A (010) thin film of ordered Ta0.5Nb0.5N (slab thickness of about 12 Å, indexed in the ordered cell, N atoms nearest the surface replaced with C) was studied in DFT-LDA, where its electron work function equals 4.9 eV. Li incorporated on the Zn sublattice in CdZn2Mg3O6 [P31m, trigonal] (site fraction 1/6) was studied in PET-OMat-S (machine-learned potential), where its ΔE_sub equals 0.4 eV. a (11-20)-oriented GaIn2P2Sb surface [P3m1, trigonal] (film 4.3 angstroms in thickness) was studied in GGA-PBE, where its CBM depth below vacuum equals 3.7 eV. GaBNP [P3m1, trigonal] was studied in MACE-MPA-0 (machine-learned potential), where its highest phonon frequency at q = 0 for the cell used in the calculation equals 593.7 cm^-1. La incorporated on the Y sublattice in AlB2-type YB2 [P6/mmm, hexagonal] (site fraction 1/8) was studied in DFT-LDA, where its near-Fermi-level density of states (DOS, window half-width ≈ 0.4 eV) equals 0.394 states/eV per atom. Within DFT-LDA, Mg3Se2S [Cmc21, orthorhombic] is found to have a reciprocal of the direction-averaged inverse hole effective mass of 0.581 m0. a (0001)-oriented hexagonal WSi2 surface [P6222, hexagonal] (film 8.9 angstroms in thickness) was studied in r2SCAN meta-GGA, where its electron work function equals 4.2 eV. Experiment gives WSi2 (I4/mmm) a work function of 4.62 eV. Within GGA-PBE, Cd incorporated on the Li sublattice in Ag2Li [P-3m1, trigonal] (site fraction 1/9) is found to have a unit-cell edge length a of 2.933 Å, a lattice parameter c of 6.941 Å, a ⟨d⟩ from the doped site to its 12 NNs of 2.893 Å and a relative variation of the volume per atom of 1.404 %. ordered Si1.5Ge0.5C [P3m1, trigonal] was studied in MACE-MPA-0 (machine-learned potential), where its E_f equals 0.4 eV atom⁻¹. Ti incorporated on the In sublattice (site 3 of 3) in ordered InAs0.2Sb0.8 [I-4m2, tetragonal] (x_Ti = 10%) was studied in GGA-PBE, where its unit-cell edge length a equals 4.607 Å, its lattice parameter c equals 32.70 Å, its ⟨d⟩ from the doped site to its 4 NNs equals 2.719 Å and its relative variation of the volume per atom equals -1.167 %. Within DFT-LDA, Pb incorporated on the Sc sublattice in InSc2N3 [Immm, orthorhombic] (site fraction 1/10) (remark: doubtful: it includes the strain energy of another functional's geometry) is found to have a ΔE_sub of 7.3 eV. Within DFT-LDA, a (11-20)-oriented SnPbSb2 surface [R3m, rhombohedral] (film 6.2 angstroms in thickness) is found to have a calculated energy band gap of 0.0 eV.